First-principles data

monoclinic HfO2 (space group P21/c), Sc on Hf's site next to Sn on Hf's site, charge 0, spin 1/2, about C1 symmetry, nucleus: Hf with 7 O at 2.03 to 2.21 Å, 2.14 Å from the atom with the most spin by r2SCAN on HSE06 geometries (remark: the isotropic part lacks core polarization) → isotropic ¹⁷⁷Hf hyperfine coupling a -17.7 MHz, axial ¹⁷⁷Hf hyperfine coupling b (A∥ = a + 2b) -0.66 MHz